Simulation summary

Formula	System	Method	Remark	Result
gaseous PbH2	name: lead dihydride	binary-encounter-Bethe (BEB) theory on Hartree-Fock orbitals with an ωB97M-V threshold	not checked against measurements; too low, as an outer core shell is left out	total electron-impact ionization cross section at 70 eV 5.56 Å²; total electron-impact ionization cross section at 100 eV 4.94 Å²; total electron-impact ionization cross section at 200 eV 3.44 Å²; total electron-impact ionization cross section at 500 eV 1.83 Å²; total electron-impact ionization cross section at 1000 eV 1.06 Å²
amorphous InGaZnO4	O atom (bonded to 2 In and 1 Zn; to 2 In, 1 Ga and 1 Zn without the defect; 3.02 Å from the defect) at an O vacancy holding one H (charge -1; as H on metal; the missing O was bonded to 1 In, 2 Ga and 1 Zn; nearest metals Ga at 2.0 Å, Zn at 2.0 Å, Ga at 2.2 Å, In at 2.4 Å and Zn at 3.3 Å)	DFT (r2SCAN)	such values missed their lab check; a learned potential made the glass; it may ionize in a larger cell; metals trap two of the electrons, and in HSE06 such forms are almost never as stable as charge +1	¹⁷O quadrupolar coupling constant C_Q 3.27 MHz; EFG tensor asymmetry 0.68